DFT results

| Compound | Space group | Case | Functional | Remark | Result |
|---|---|---|---|---|---|
| bare Ru(10-10) | - | ordered monolayer of the thiol C4H10S (R-SH → RS* + ½ H2, R = butyl), 4.36 molecules per nm², 1 per cell | r2SCAN+rVV10 on rev-vdW-DF2 geometries | this kind of calculation missed its lab check; such changes were mostly too negative | work function shift relative to the uncoated surface -1.01 eV |
| lone V ad-atom on Au(100) | - | - | DFT (PBEsol) | the same calculation in r2SCAN+rVV10 missed its lab check on metal adatoms | energy change on adsorbing an isolated atom on the surface (negative if bound) -4.213 eV |
| m-ZrO$_2$ | - | complex formed by a H interstitial defect and a Sc atom occupying a Zr lattice site, charge -1, spin 1/2, about C1 symmetry, nucleus: O with 4 Zr at 2.16 to 2.28 Å, 3.98 Å from the atom with the most spin | DD-PBE0 on HSE06 geometries | this charge is never the stable one; the sign means little, as η is near 1 | electric quadrupole interaction constant eQV_zz/h of O-17 -0.56 MHz |
| H diffusion along the coincidence interface of Ru(0001) with Ta-terminated WC-type TaN(0001) | - | 16:13 lattice match, 13.9° rotation, strains of 2.2% and 2.2% in TaN | DFT (PBEsol) | the same calculation in r2SCAN missed its lab check; an idealized interface | segregation energy, E$_{seg}$, with respect to the most stable bulk site in Ru (negative for attraction) -0.43 eV |
| 4H-SiC | P63mc | C on Si's site next to Mg on Si's site, 4H polytype, charge -2, on the Si site with 4 C at 1.88 to 1.89 Å, atom: Mg with 4 C at 2.08 to 2.12 Å, part of the defect | r2SCAN ΔSCF | such values missed their lab check, which had only other elements; the frozen core may make Mg's shifts 10 to 20% too large | Mg 2p XPS chemical shift vs. Mg on the Si site (q = -2) 0.04 eV; initial-state Mg 2p binding-energy shift with respect to the Mg_Si defect with charge -2 0.05 eV; final-state relaxation contribution to the Mg 2p BE shift (reference: Mg on the Si sublattice at charge -2) -0.01 eV |
| hexagonal BN | - | complex formed by a vacant B site and antisite N on the B sublattice, at the measured lattice, charge -2, spin 1/2, about C1 symmetry, nucleus: N with 1 N at 1.42 Å and 2 B at 1.46 to 1.52 Å, 1.42 Å from the atom with the most spin | r2SCAN on HSE06 geometries | in a test radical the isotropic part was over 25% off the all-electron value | ¹⁴N Fermi contact hyperfine constant -2.89 MHz; dipolar hyperfine coupling T of ¹⁴N (A∥ = A$_{iso}$ + 2T) 2.04 MHz |
| Cu | Fm$\bar{3}$m | (100) cleavage with In replacing Cu atoms at the fracture plane, 1 In per 4 primitive in-plane unit cells (planar density 3.92 × 10¹⁴ cm⁻²), electrically neutral cell, fracture plane between layers initially 1.79 Å apart | r2SCAN meta-GGA | - | rigid decohesion energy at an opening of 2.2 Å 2.670 J m-2; unrelaxed cleavage energy at full separation 2.957 J m-2 |
| Mn_2 cluster on α-cristobalite SiO$_2$(101) (2.4 OSiMe3/nm², 2.4 OH/nm²) | - | no reaction with the surface | HSE06+D3(BJ)//r2SCAN+rVV10 | the same calculation in r2SCAN+rVV10 missed its lab check; may include a change of the surface itself; an atom lies within the surface; rests on an intact structure that is metastable against reacting with the surface | heaped or upright minus flat-lying energy difference -0.13 eV |
| polar orthorhombic (Pca21) Hf0.25Zr0.75O2 with Ge on 3.12% of the cation sites | - | stress-free, one quasi-random Zr24Hf7GeO64 cell, uniform polarization reversal with oxygen crossing the cation planes, through Pbcm | DFT-LDA | the same calculation in r2SCAN+rVV10 missed its lab check; real films switch at far lower fields | ideal coercive field from the steepest point of the switching energy profile, forward 15.1 MV/cm; intrinsic coercive field from the maximum slope of the switching path, backward 15.2 MV/cm |
| isolated Ca atom on substrate-free 1H-MoSe$_2$ single layer with two side-by-side through-thickness Se divacancies | - | landing site, 77 atoms in the sheet supercell | r2SCAN+rVV10 | - | E$_{HOMO}$ vs. vacuum level on the side with the atom -4.84 eV; LUMO energy relative to the vacuum level on the atom's side -4.19 eV |
| HfO$_2$ on Si(001) with an interfacial SiO$_2$ layer | - | O atom (bonded to 3 Hf at 2.01 to 2.21 Å; 0.3 Å from the defect's centre; 3.2 Å into the amorphous HfO2 from the SiO2/HfO2 interface nearest the channel's upper face) at an O vacancy (charge +2; 3.5 Å into the amorphous HfO2 from the SiO2/HfO2 interface nearest the channel's upper face) in a stack | r2SCAN ΔSCF on HSE06 geometries | atoms' shifts narrowly missed their lab check; one small model of the interface; atoms move off their sites; the defect has rebonded away from its first site; a final state kept from drawing electrons into an empty level | O 1s BE shift vs. the same atom without the defect 0.95 eV |
| Si2 Ti1 | Cmcm | C49-type, a < c < b, tensile loading in the [010] direction, all other stress components zero | r2SCAN meta-GGA | - | true stress at 26.2% tensile strain 21.4 GPa; true stress at 27.5% tensile strain 20.3 GPa |
| ordered Hf$_{0.5}$Zr$_{0.5}$O$_2$ | Pc | complex formed by a La atom occupying a Hf lattice site and a C atom occupying an O lattice site, polar orthorhombic phase, Hf and Zr in alternate (001) planes, charge 0, spin 1/2, on the O site with 2 Hf and 2 Zr at a mean 2.19 Å, about C1 symmetry, nucleus: La with 7 O at 2.29 to 2.79 Å and 1 C at 2.58 Å, part of the defect, 2.58 Å from the atom with the most spin | r2SCAN on HSE06 geometries | this charge is never the stable one; the isotropic part lacks core polarization | isotropic part of the ¹³⁹La hyperfine tensor -22.3 MHz; lanthanum-139 axial hyperfine parameter b (with A∥ = a + 2b) 7.69 MHz |
| InGaZnO$_4$ (amorphous, surface OH: 6.9 nm⁻²) | - | band of the rock of CH3 bonded to C (mixed with the C-C stretch of CH3 bonded to C; the highest in wavenumber of 3 such; one mode per cell) at the reacting site before the step O-H* + O-SiH2(NHtBu)* → (O)2SiH2* + tBuNH2 (earlier: SiH2(NHtBu)2 binds at O-H and loses NHtBu as tBuNH2), supercell cross-section 1.2 nm² | r2SCAN+rVV10 | not checked against measurements; one small patch, and a learned potential made the glass | absolute IR intensity A per cell (E-field perpendicular to the surface) 0.2 km/mol |
| the reaction HCOOH* → CHOH* + O* on Ir(111) precovered with 1.9 (Cp) per nm² | - | 1.61 nm² cell | optB88-vdW//rev-vdW-DF2 | the same calculation in rev-vdW-DF2 missed its lab check on clean surfaces' barriers; the layer has a lower arrangement that the search missed; the clean surface's cell may differ in width | transition-state energy relative to that on the clean surface, both referenced to the gas phase -0.02 eV |
| As dangling bond (backed by two Ga and one As) with added NH2 near the interface of Al2O3 on As-terminated GaAs(001) | - | 1.2 Å into GaAs from its As-terminated (001) underside, which forms interface 2 with Al$_2$O$_3$ | HSE06 hybrid DFT | one site in one model; shallow levels aren't counted; a lower structure may be missing; the passivant also bonds to other atoms | thermodynamically stable charge state for all Fermi levels in the GaAs gap 0.00 e |